Within rVV10, ZrPdS4 (P2/m, No. 10) ((100)-plane biaxial strain: +2.4%) is found to have a lowest ω_opt(Γ) (< 0 if imaginary) of -68.07 cm-1. gallium antimonide (Pm-3m, No. 221) was studied in PBE, where its electronic DOS in a window of about ±0.2 eV centered on the Fermi energy equals 0.562 states/eV per atom and its mean Fermi velocity ⟨vF⟩ equals 11.97 10⁵ m/s. La3Mn3Al2C2 (P-4m2, No. 115) (at 8 gigapascals) was studied in PBEsol, where its net spin moment equals 0.67 μ_B/atom. Within PBEsol, TaNb5C6 (P-6, No. 174) ((0001)-plane biaxial strain: -2%) is found to have a computed band-gap energy of 0.00 eV. ScVGe4 (F222, No. 22) ((010)-plane biaxial strain: -0.5%) was studied in PBE, where its largest V–ligand distance in the first coordination shell equals 2.924 Å and its lattice strain perpendicular to the (010) planes equals 0.173 %. SnGeSi2O8 (C2, No. 5) ((100)-plane biaxial strain: -1.2%) was studied in LDA, where its hole eff. mass (directional harmonic avg.) equals 2.457 m_e, its E_strained − E_unstrained equals 0.388 meV/atom and its mean in-plane normal stress in the tension-positive convention equals -0.405 GPa. AgCu2Sb (F-43m, No. 216) was studied in LDA, where its volume per atom equals 15.6 Å³/atom. PdNi (P-3m1, No. 164) was studied in revPBE, where its computed band-gap energy equals 0.00 eV. IrWO5 (Amm2, No. 38) was studied in MACE-MPA-0 (machine-learned potential), where its lowest ω_opt(Γ) (< 0 if imaginary) equals 68.22 cm-1. Cs4ZrSnI12 (R-3m, No. 166) (+2.25% biaxial strain parallel to (11-20), zero out-of-plane strain) was studied in PBE, where its E_strained − E_unstrained equals 2.139 meV/atom and its mean in-plane normal stress in the tension-positive convention equals 0.305 GPa. Within r2SCAN, HfZrCN (R3m, No. 160) is found to have an electronic DOS in a window of about ±0.2 eV centered on the Fermi energy of 0.229 states/eV per atom and a mean Fermi velocity ⟨vF⟩ of 8.785 10⁵ m/s. Within MACE-MPA-0+D3(BJ) (machine-learned potential), Li2SnTeO6 (R3, No. 146) is found to have a bulk modulus B of 137 GPa. Within WC, CoNiGeSi (Pmn21, No. 31) (at the lattice parameters of PdNiGeSi) is found to have an electronic DOS in a window of about ±0.2 eV centered on the Fermi energy of 0.415 states/eV per atom. Within PBEsol, Sn2Ge5Si (I-42m) (+2% biaxial strain in the (001) plane, other dimensions held) is found to have an E_strained − E_unstrained of 8.188 meV/atom and a mean in-plane normal stress in the tension-positive convention of 2.604 GPa. Within SevenNet-l3i5 (machine-learned potential), Sr2TiRuO6 (P4/mmm, No. 123) ([100] axis strained uniaxially by +3%) is found to have a volume per atom of 12.5 Å³/atom. Within AM05, titanium(III) oxyfluoride (R-3m, No. 166) ((0001)-plane biaxial strain: +1%) is found to have a computed band-gap energy of 0.00 eV.